Computed values

## O12 S1 Te3 in P-1, no. 2, scheme: MBD, parts: layers
HSE06+MBD (on r2SCAN+D4's structures) results
E_exf (HSE06+MBD): 10.7 meV/Å²